DFT-r2SCAN run on amorphous InZnO_x (In/Zn = 5/1), O atom (bonded to 3 In; 3.21 Å from the defect) at an O vacancy with one H 4.1 Å away (charge +1; as H on metal; the missing O was bonded to 4 In; the metals nearest to the vacant site are In at 2.2 Å, In at 2.3 Å, In at 2.5 Å, In at 2.7 Å and Zn at 2.9 Å) (remark: not checked against measurements; a learned potential made the glass; without the cell's charged background, about 0.2 eV higher per unit of positive charge; with the core hole its sign may differ) finished: initial-state O 1s core-level shift (CLS) from the mean O binding energy in the defect-free film = -0.05 eV, change in the atom's initial-state O 1s binding energy on introducing the defect = 0.01 eV
DFT-r2SCAN run on amorphous InZnO_x (In/Zn = 2/1), O atom (bonded to 2 In and 2 Zn; 2.93 Å from the defect) at an O vacancy holding one H (charge +1; as H on metal; the missing O was bonded to 4 In; nearest metals In at 2.1 Å, In at 2.2 Å, In at 2.4 Å, In at 2.8 Å and Zn at 3.7 Å) (remark: not checked against measurements; a learned potential made the glass; the structure isn't a minimum in HSE06; without the cell's charged background, about 0.2 eV higher per unit of positive charge; with the core hole its sign may differ) finished: initial-state O 1s core-level shift (CLS) from the mean O binding energy in the defect-free film = 0.09 eV, change in the atom's initial-state O 1s binding energy on introducing the defect = 0.30 eV
DFT-r2SCAN run on amorphous InGaZnO_x (In/Ga/Zn molar ratio 1/4/1), O atom (neighbours Ga at 1.81 Å (which has 4 O), Zn at 1.93 Å (4 O), Ga at 2.02 Å (4 O); 2.62 Å from the defect) at interstitial H (charge -1; as H on metal; nearest metals Ga at 1.6 Å, Zn at 2.7 Å, Ga at 3.1 Å, Ga at 3.2 Å and Zn at 3.3 Å) (remark: not checked against measurements; a learned potential made the glass; usually not the lowest form at this charge; without the cell's charged background, about 0.2 eV higher per unit of positive charge; with the core hole its sign may differ) finished: initial-state O 1s core-level shift (CLS) from the mean O binding energy in the defect-free film = -0.47 eV, change in the atom's initial-state O 1s binding energy on introducing the defect = -0.85 eV
DFT-r2SCAN run on amorphous InGaZnO_x (In/Ga/Zn molar ratio 1/3/6), O atom (bonded to 4 Zn; 2.96 Å from the defect) at an O vacancy holding one H (charge -1; as H on metal; the missing O was bonded to 2 Ga and 2 Zn; nearest metals Zn at 1.8 Å, Zn at 2.2 Å, Ga at 2.7 Å, Ga at 3.1 Å and Ga at 3.4 Å) (remark: not checked against measurements; a learned potential made the glass; it may ionize in a larger cell; metals trap two of the electrons, and in HSE06 such forms are almost never as stable as charge +1; without the cell's charged background, about 0.2 eV higher per unit of positive charge; with the core hole its sign may differ) finished: initial-state O 1s core-level shift (CLS) from the mean O binding energy in the defect-free film = -0.09 eV, change in the atom's initial-state O 1s binding energy on introducing the defect = -0.15 eV
DFT-r2SCAN run on amorphous GaZnO_x (Ga/Zn = 1/1), O atom (bonded to 1 Ga and 3 Zn; 3.04 Å from the defect) at an O vacancy (charge 0; the missing O was bonded to 2 Ga and 1 Zn; nearest metals Ga at 1.5 Å, Ga at 1.7 Å, Zn at 2.5 Å, Ga at 3.5 Å and Ga at 3.8 Å) (remark: not checked against measurements; a learned potential made the glass; with the core hole its sign may differ) finished: initial-state O 1s core-level shift (CLS) from the mean O binding energy in the defect-free film = 0.41 eV, change in the atom's initial-state O 1s binding energy on introducing the defect = -0.13 eV
DFT-r2SCAN run on amorphous InGaZnO_x (In/Ga/Zn molar ratio 4/1/1), O atom (bonded to 4 In; 3.35 Å from the defect) at an O vacancy (charge 0; the missing O was bonded to 4 In; nearest metals In at 1.8 Å, In at 2.0 Å, In at 2.4 Å, In at 2.7 Å and In at 3.6 Å) (remark: not checked against measurements; a learned potential made the glass; it may ionize in a larger cell; with the core hole its sign may differ) finished: initial-state O 1s core-level shift (CLS) from the mean O binding energy in the defect-free film = -0.22 eV, change in the atom's initial-state O 1s binding energy on introducing the defect = -0.01 eV
DFT-r2SCAN run on amorphous Ga-Zn oxide (Ga:Zn = 1:2), O atom (bonded to 1 Ga and 3 Zn; 3.42 Å from the defect) at interstitial H (charge +1; as a hydroxyl; nearest metals Zn at 2.3 Å, Zn at 2.5 Å, Ga at 2.6 Å, Zn at 2.8 Å and Zn at 2.9 Å) (remark: not checked against measurements; a learned potential made the glass; without the cell's charged background, about 0.2 eV higher per unit of positive charge; with the core hole its sign may differ) finished: initial-state O 1s core-level shift (CLS) from the mean O binding energy in the defect-free film = 0.01 eV, change in the atom's initial-state O 1s binding energy on introducing the defect = 0.21 eV
DFT-r2SCAN run on amorphous InGaZnO_x (In/Ga/Zn molar ratio 1/2/1), O atom (bonded to 1 In, 1 Ga and 1 Zn; 2.92 Å from the defect) at an O vacancy holding one H (charge +1; as H on metal; the missing O was bonded to 2 Ga and 1 Zn; nearest metals Ga at 1.7 Å, Zn at 2.2 Å, Ga at 2.9 Å, Ga at 3.0 Å and Zn at 3.3 Å) (remark: not checked against measurements; a learned potential made the glass; includes a lasting rearrangement of the glass; without the cell's charged background, about 0.2 eV higher per unit of positive charge; with the core hole its sign may differ) finished: initial-state O 1s core-level shift (CLS) from the mean O binding energy in the defect-free film = 0.25 eV, change in the atom's initial-state O 1s binding energy on introducing the defect = -0.11 eV
DFT-r2SCAN run on amorphous InGaO_x (In/Ga = 3/1), O atom (bonded to 4 In; 3.10 Å from the defect) at an O vacancy (charge +2; the missing O was bonded to 3 In; nearest metals In at 2.2 Å, In at 2.3 Å, In at 2.4 Å, Ga at 3.6 Å and Ga at 3.8 Å) (remark: not checked against measurements; a learned potential made the glass; includes a lasting rearrangement of the glass; without the cell's charged background, about 0.2 eV higher per unit of positive charge; with the core hole its sign may differ) finished: initial-state O 1s core-level shift (CLS) from the mean O binding energy in the defect-free film = 0.64 eV, change in the atom's initial-state O 1s binding energy on introducing the defect = 0.27 eV
DFT-r2SCAN run on amorphous InZnO_x (In/Zn = 1/2), O atom (bonded to 3 In and 1 Zn; 3.80 Å from the defect) at an O vacancy holding one H (charge +1; as H on metal; the missing O was bonded to 4 Zn; nearest metals Zn at 1.8 Å, Zn at 1.8 Å, Zn at 2.0 Å, Zn at 2.4 Å and Zn at 3.1 Å) (remark: not checked against measurements; a learned potential made the glass; without the cell's charged background, about 0.2 eV higher per unit of positive charge; with the core hole its sign may differ) finished: initial-state O 1s core-level shift (CLS) from the mean O binding energy in the defect-free film = 0.01 eV, change in the atom's initial-state O 1s binding energy on introducing the defect = 0.02 eV
DFT-r2SCAN run on amorphous Ga-Zn oxide (Ga:Zn = 1:5), O atom (bonded to 1 Ga and 2 Zn; 3.03 Å from the defect) at an O vacancy (charge +2; the missing O was bonded to 1 Ga and 2 Zn; nearest metals Zn at 1.8 Å, Zn at 1.8 Å, Ga at 2.9 Å, Zn at 3.1 Å and Zn at 3.5 Å) (remark: not checked against measurements; a learned potential made the glass; without the cell's charged background, about 0.2 eV higher per unit of positive charge; with the core hole its sign may differ) finished: initial-state O 1s core-level shift (CLS) from the mean O binding energy in the defect-free film = -0.34 eV, change in the atom's initial-state O 1s binding energy on introducing the defect = 0.13 eV
DFT-r2SCAN run on amorphous InGaZnO_x (In/Ga/Zn molar ratio 3/1/2), O atom (bonded to 1 In and 3 Zn; 3.94 Å from the defect) at an O vacancy holding two H (charge +2; as one H on metal and a hydroxyl; the missing O was bonded to 4 In; nearest metals In at 2.1 Å, In at 2.3 Å, In at 2.3 Å, In at 2.6 Å and Ga at 3.5 Å) (remark: not checked against measurements; a learned potential made the glass; without the cell's charged background, about 0.2 eV higher per unit of positive charge; with the core hole its sign may differ) finished: initial-state O 1s core-level shift (CLS) from the mean O binding energy in the defect-free film = 0.28 eV, change in the atom's initial-state O 1s binding energy on introducing the defect = 0.15 eV